HfRu(111) (Pm-3m) deposited on La2GeI2(0001) (R-3m); r2SCAN+rVV10 with HSE06 band edges (remark: this method failed a lab check: a barrier's change between two metals on one substrate); φBn -0.09 eV; φBp 0.73 eV
ScPd/H-terminated diamond(111) interface; r2SCAN meta-GGA; interface energy 0.25 J/m2
I-42d CuGaSe2(101) on I-42d CuInS2(101), fit 2; r2SCAN+rVV10; interface separation work (W_sep) 1.41 J/m2; smallest atom-to-atom distance between the two slabs 2.25 angstrom; interface dipole Δ -0.22 eV
BaSnF6(10-10) (R-3) with a Cu2ZnGeS4(001) (I-42m) overlayer; r2SCAN+rVV10 with HSE06 band edges; Ev(Cu2ZnGeS4) - Ev(BaSnF6) 6.10 eV; Ec(Cu2ZnGeS4) - Ec(BaSnF6) 0.01 eV
CoIn2 on AlN(0001); r2SCAN with HSE06 band edges (remark: this method failed its lab check); φBn 1.97 eV; φBp 3.63 eV
junction between TiSi2(111) in the C54 structure and silicon (001); r2SCAN meta-GGA (remark: an idealized interface; this method failed its lab check); electron Schottky barrier height 0.34 eV; Schottky barrier height to p-type material, φBp 0.44 eV
P63/mmc Hf(10-11) on C2/m Ga4GeO8(001); r2SCAN+rVV10; shortest nearest-neighbour distance across the interface 2.05 angstrom; interface dipole Δ -1.25 eV
amorphous Hf0.9Y0.1O1.95 on Ge; r2SCAN meta-GGA (remark: a learned potential made the glass; this method failed its lab check); density of the dielectric 8.477 g/cm^3; optical dielectric constant of the insulator 4.051
crystalline Ti3Nb/a-ZrO2, interfacial oxygen 4.5 nm⁻²; r2SCAN with HSE06 band edges (remark: a learned potential made the glass; doubtful); φBp 4.255 eV
P-3m1 SrZn2As2(0001) on P-3m1 HfS2(0001); r2SCAN+rVV10; interface separation energy 0.36 J/m2; shortest nearest-neighbour distance across the interface 2.66 angstrom; interface dipole Δ -0.54 eV
Hf3AlN(001) (Cmcm) deposited on Pb2ZrTiO6(100) (I4mm) [perovskite (110)]; r2SCAN+rVV10 with HSE06 band edges (remark: this method failed a lab check: a barrier's change between two metals on one substrate); φBp 2.99 eV
V3Sn(100) (Pm-3n) on top of Sb2S3(100) (Pnma); r2SCAN+rVV10 (remark: this method failed a lab check: work of separation); interface separation energy 2.60 J/m2
ZrSiO4(110) (I41/amd) on top of Ca2Ge(100) (Pnma); r2SCAN+rVV10; interface separation energy 0.84 J/m2; shortest nearest-neighbour distance across the interface 2.24 angstrom; interface dipole Δ 1.28 eV
InGaO3(0001) (P63/mmc) on top of InSe(0001) (P-6m2); r2SCAN+rVV10; interface separation energy 0.29 J/m2; shortest nearest-neighbour distance across the interface 3.04 angstrom; interface dipole Δ 0.61 eV
TaPd2 on 6H-SiC(000-1); r2SCAN meta-GGA; interface energy 1.38 J/m2
PtTe2/WTeS vdW heterojunction; r2SCAN+rVV10 with HSE06 band edges (remark: this method failed a lab check: barrier for holes); Ev(WTeS) - Ev(PtTe2) -1.355 eV
F-43m InAs(110) on I-42d CuAlTe2(110); r2SCAN+rVV10; Ev(InAs) - Ev(CuAlTe2) -0.28 eV
HfSiO4(101) (I41/amd) on top of C(100) (Fd-3m); r2SCAN+rVV10; shortest nearest-neighbour distance across the interface 1.43 angstrom
Pt3Ge2(001) (Pnma) on top of ScTaO4(11-1) (P2/c); r2SCAN+rVV10; shortest nearest-neighbour distance across the interface 1.81 angstrom; interface dipole Δ 0.37 eV
Mo5Si3(101) (I4/mcm) on top of Ta2N(10-10) (P-31m); r2SCAN+rVV10; interface separation energy 4.89 J/m2; shortest nearest-neighbour distance across the interface 2.09 angstrom; ΔΦ (Mo5Si3 relative to Ta2N) -0.02 eV
a-Sc0.6Ca0.4O1.3/GaN interface; r2SCAN with hybrid band edges (remark: a learned potential made the glass; this method failed a lab check: barrier for electrons); conduction band offset (Sc0.6Ca0.4O1.3 relative to GaN) 1.573 eV
a-Y0.6Si0.4O1.7/Ga2AsP interface; r2SCAN meta-GGA (remark: a learned potential made the glass; this method failed its lab check); density of the dielectric 4.061 g/cm^3; optical dielectric constant of the insulator 3.127
Al(100) (Fm-3m) on top of Ca(100) (Fm-3m); r2SCAN+rVV10; interface separation energy 1.70 J/m2; shortest nearest-neighbour distance across the interface 3.26 angstrom; ΔΦ (Al relative to Ca) 1.41 eV
Zr3Ga2/3C-SiC(001) interface; r2SCAN with HSE06 band edges (remark: this method failed its lab check); φBn 0.61 eV; φBp 1.61 eV